| compound | space group | case | theory | remark | result |
|---|---|---|---|---|---|
| ordered SrAuAs0.75P0.25 | Imm2, #44 | -1.5% biaxial strain in the (001) plane | MACE-MPA-0 (machine-learned potential) | - | lowest optical phonon at the zone centre (negative if imaginary) 20.57 cm⁻¹ |
| AuIn2Nb | P4/mmm, #123 | - | PBEsol | - | elastic Debye temperature 269.6 K |
| ordered La2Si0.5Ge0.5S | I-4m2, #119 | - | r2SCAN+SOC | - | formation energy -1.70 eV/atom |
| AgAsO4Zn | I-4, #82 | - | PBEsol | doubtful | hole mass (harmonic mean over directions) 2.152 m_e |
| GaInSe3TeZn | P1, #1 | - | PET-OMAD-S+D3(BJ) (machine-learned potential) | - | formation energy -0.46 eV/atom |
| As4BePbSiZn | I-4, #82 | - | MACE-MPA-0 (machine-learned potential) | - | lowest optical phonon at the zone centre (negative if imaginary) 67.55 cm⁻¹ |
| AuIrSr4 | P4/mmm, #123 | - | LAK | - | theoretical band gap 0.00 eV |
| Al2MoPt | P4/mmm, #123 | - | MS2 | - | formation energy -0.58 eV/atom |
| Fe4Ir | I4/m, #87 | +3% uniaxial strain along [110] | PBEsol | - | lowest optical phonon at the zone centre (negative if imaginary) 161.9 cm⁻¹ |
| InSbSe2 | Cm, #8 | - | r²SCAN | - | volume 29.1 Å³/atom |
| MgCd2SbClI2 | Pm | - | r²SCAN | - | mean distance from the Sb site to its 4 nearest neighbours 2.720 Å |
| CuIO6Sr | P312, #149 | - | r2SCAN+D4 | - | mean electron effective mass 2.32 m_e |
| ordered Cd0.6Mg0.4S0.2Te0.8 | R3m, #160 | - | HSE06 | - | theoretical band gap 1.33 eV |
| NiRu | P4/nmm, #129 | - | LDA | - | theoretical band gap 0.00 eV |
| Ag2Cu2Ni | Cm, #8 | - | PET-OMat-S (machine-learned potential) | - | volume 13.9 Å³/atom |
| PbMg4Te3Se2 | C2/m | - | SOGGA | - | volume 24.7 Å³/atom |